## Ga<sub>2</sub>MgY<sub>2</sub> (P4/mbm, no. 127), neutral Mg monovacancy, 30-atom cell
HSE06 results
DOS near E<sub>F</sub> (about ±0.4 eV): 0.588 states/eV per atom

## AlN<sub>5</sub>Sc<sub>2</sub>Y<sub>2</sub>(100) slab (C2/m, no. 12), 4.7 Å film
PBEsol results
WF: 3.04 eV